DFT results

Crystal & Case & Theory & Remark & Quadrupole coupling C_Q of ¹⁷O [MHz] \\
\hline
amorphous mixed oxide of indium, gallium and zinc in the atomic proportions 2:3:1 & O atom (bonded to 1 Ga and 2 Zn; 2.69 Å from the defect) at interstitial H (charge +1; as a hydroxyl; nearest metals Ga at 2.3 Å, Zn at 2.5 Å, In at 2.6 Å, Ga at 3.0 Å and In at 3.2 Å) & LAK on r2SCAN geometries & such values missed their lab check; a learned potential made the glass & 3.62 \\
amorphous indium-zinc oxide (1:2 In:Zn) & O atom (bonded to 4 Zn at 1.93 to 2.03 Å), defect-free, quenched sample 3 & HSE06 on r2SCAN geometries & such values missed their lab check; a learned potential made the glass & 1.23 \\